At the r2SCAN+rVV10 level, PtTiSi (space group P63mc, hexagonal) shows a density of states within about 0.2 eV of the Fermi level of 0.314 states/eV per atom and an energy relative to the Pnma structure of 78.62 meV/atom. According to r2SCAN+rVV10, HI (space group Fm-3m, cubic) (pressurized to 1.5 GPa) has a density of states within about 0.2 eV of the Fermi level of 0.526 states/eV per atom and a mean Fermi velocity of 5.514 10⁵ m/s. At the HSE06 level, ZnCaSr4 (space group P4/mmm, tetragonal) shows a density of states within about 0.2 eV of the Fermi level of 0.999 states/eV per atom, a shear modulus (Hill average) of 7.54 GPa, a Young's modulus (Hill average) of 19.34 GPa, an elastic constant C11 of 26.62 GPa, an elastic constant C12 of 6.44 GPa and an elastic constant C13 of 11.50 GPa. According to r2SCAN+SOC, Pt5CuSi (space group P4/mmm) has a density of states within about 0.2 eV of the Fermi level of 0.708 states/eV per atom. At the r2SCAN+D3(BJ) level, W2TiS2Se4 (space group P3m1) (-3.6% uniaxial strain along [11-20]) shows a density of states within about 0.2 eV of the Fermi level of 0.203 states/eV per atom, an energy relative to the unstrained cell of 15.91 meV/atom and a uniaxial stress, positive in tension of -7.067 GPa. At the LDA level, AlGa4N2As3 (space group R3m, rhombohedral) shows a density of states within about 0.2 eV of the Fermi level of 0.073 states/eV per atom. According to r2SCAN, 3C-Ag (biaxially strained by -1.5% in the (111) plane) has a density of states within about 0.2 eV of the Fermi level of 0.254 states/eV per atom and a mean Fermi velocity of 14.83 10⁵ m/s. According to PBEsol, AuTa4C2As (space group P-6m2, hexagonal) (biaxially strained by -1.6% in the (0001) plane) has a density of states within about 0.2 eV of the Fermi level of 0.407 states/eV per atom, an energy relative to the unstrained cell of 5.848 meV/atom and a mean in-plane stress, positive in tension of -3.968 GPa.